Simulation summary

Calculations on TiNb2B6 (R-3m) with r²SCAN yield a shear modulus of 240 GPa and a Young's modulus of 563 GPa.